Computed values

Crystal; Space group; Method; Result
CsPu2Cl11; Ibam; r2SCAN+U; centroid of the occupied Cl 3p PDOS (E_VBM = 0) -1.26 eV
Ba9As4S15; R3m; r2SCAN+rVV10; centroid of the occupied S 3p PDOS (E_VBM = 0) -1.69 eV
Na2Cu2ThSe4; C2/m; DFT-r2SCAN; centroid of the occupied Se 4p PDOS (E_VBM = 0) -3.11 eV
cadmoindite (CdIn2S4); -; DFT-r2SCAN; centroid of the occupied S 3p PDOS (E_VBM = 0) -1.88 eV
Cs2LiPaSe4; P2/m; r2SCAN+rVV10; centroid of the occupied Se 4p PDOS (E_VBM = 0) -1.48 eV
Tl2YAcSe4; P2/m; r2SCAN+rVV10; "centroid of the occupied Ac 5f PDOS (E_VBM = 0) -2.26 eV; 4p orbital population per Se atom (occupied states) 4.6; centroid of the occupied Se 4p PDOS (E_VBM = 0) -2.32 eV"
SbSAt; Pnma; r2SCAN+rVV10; centroid of the occupied At 6p PDOS (E_VBM = 0) -1.58 eV
PbGd2I2; P-3m1; r2SCAN+rVV10; "centroid of the occupied Gd 4f PDOS (E_VBM = 0) -5.90 eV; 5p orbital population per I atom (occupied states) 5.3; centroid of the occupied I 5p PDOS (E_VBM = 0) -3.93 eV"
Sr2GeAs2; P21/c; r2SCAN+rVV10; centroid of the occupied As 4p PDOS (E_VBM = 0) -1.85 eV
In2Te2S; Imm2; r2SCAN+rVV10; "centroid of the occupied Te 5p PDOS (E_VBM = 0) -2.12 eV; 3p orbital population per S atom (occupied states) 4.7; centroid of the occupied S 3p PDOS (E_VBM = 0) -1.84 eV"
Ag2BeGeS4; I-4; DFT-r2SCAN; centroid of the occupied S 3p PDOS (E_VBM = 0) -3.14 eV
GeAsS; Pnna; r2SCAN+rVV10; "centroid of the occupied As 4p PDOS (E_VBM = 0) -2.41 eV; 3p orbital population per S atom (occupied states) 4.5; centroid of the occupied S 3p PDOS (E_VBM = 0) -2.47 eV"
NaPbMnCl6; C2; r2SCAN+U+rVV10; centroid of the occupied Cl 3p PDOS (E_VBM = 0) -2.00 eV
In3IBrCl; P21/m; r2SCAN+rVV10; "centroid of the occupied Br 4p PDOS (E_VBM = 0) -3.15 eV; 3p orbital population per Cl atom (occupied states) 5.4; centroid of the occupied Cl 3p PDOS (E_VBM = 0) -3.81 eV"
LaVSe4; P-1; r2SCAN+rVV10; centroid of the occupied Se 4p PDOS (E_VBM = 0) -2.02 eV
GeHTe; P-1; r2SCAN+rVV10; "centroid of the occupied Te 5s PDOS (E_VBM = 0) -11.13 eV; 5p orbital population per Te atom (occupied states) 4.1; centroid of the occupied Te 5p PDOS (E_VBM = 0) -2.68 eV"
Cs2In6Ge3Te14; P-3m1; r2SCAN+rVV10; "centroid of the occupied Ge 4s PDOS (E_VBM = 0) -8.20 eV; 4p orbital population per Ge atom (occupied states) 2.3; 5s orbital population per Te atom (occupied states) 1.8; centroid of the occupied Te 5s PDOS (E_VBM = 0) -10.61 eV; 5p orbital population per Te atom (occupied states) 4.4; centroid of the occupied Te 5p PDOS (E_VBM = 0) -2.04 eV"
CsPbBeCl5; C2/c; r2SCAN+rVV10; centroid of the occupied Cl 3p PDOS (E_VBM = 0) -1.91 eV
Rb2TeS2; Cmc21; r2SCAN+rVV10; centroid of the occupied S 3p PDOS (E_VBM = 0) -2.17 eV
RbGd2Ag3Te5; Cmcm; r2SCAN+rVV10; "centroid of the occupied Gd 4f PDOS (E_VBM = 0) -5.62 eV; 5s orbital population per Te atom (occupied states) 1.8; centroid of the occupied Te 5s PDOS (E_VBM = 0) -11.04 eV; 5p orbital population per Te atom (occupied states) 4.7; centroid of the occupied Te 5p PDOS (E_VBM = 0) -2.46 eV"
AgGa5Te8; C2; r2SCAN+rVV10; "centroid of the occupied Te 5s PDOS (E_VBM = 0) -11.27 eV; 5p orbital population per Te atom (occupied states) 4.2; centroid of the occupied Te 5p PDOS (E_VBM = 0) -2.80 eV"
InIrBr6; C2; r2SCAN+rVV10; centroid of the occupied Br 4p PDOS (E_VBM = 0) -2.74 eV
NaAgPuS3; P21/m; DFT-r2SCAN; centroid of the occupied S 3p PDOS (E_VBM = 0) -2.32 eV
NaCuHfTe2S; Cmcm; DFT-r2SCAN; "centroid of the occupied Te 5p PDOS (E_VBM = 0) -2.98 eV; 3p orbital population per S atom (occupied states) 4.9; centroid of the occupied S 3p PDOS (E_VBM = 0) -4.33 eV"
K2Na3TlBr6; C2/m; r2SCAN+rVV10; centroid of the occupied Br 4p PDOS (E_VBM = 0) -1.58 eV
PaHCl6; P-1; r2SCAN+rVV10; centroid of the occupied Cl 3p PDOS (E_VBM = 0) -1.39 eV
KTl3In2Br6; C2/m; r2SCAN+rVV10; "centroid of the occupied In 5s PDOS (E_VBM = 0) -2.58 eV; 5p orbital population per In atom (occupied states) 0.8; 4p orbital population per Br atom (occupied states) 5.4; centroid of the occupied Br 4p PDOS (E_VBM = 0) -2.49 eV"
CsSnSbI6; P312; r2SCAN+rVV10; "centroid of the occupied Sb 5s PDOS (E_VBM = 0) -8.27 eV; 5p orbital population per Sb atom (occupied states) 2.4; 5p orbital population per I atom (occupied states) 5.3; centroid of the occupied I 5p PDOS (E_VBM = 0) -1.73 eV"
K2Li2ThSe4; C2/m; r2SCAN+rVV10; centroid of the occupied Se 4p PDOS (E_VBM = 0) -1.16 eV
HgGeI4; C2/m; r2SCAN+rVV10; centroid of the occupied I 5p PDOS (E_VBM = 0) -1.96 eV
BaTbAgS3; C2/m; r2SCAN+rVV10; centroid of the occupied S 3p PDOS (E_VBM = 0) -2.48 eV
CaIn6Te10; C2; r2SCAN+rVV10; centroid of the occupied Te 5p PDOS (E_VBM = 0) -2.13 eV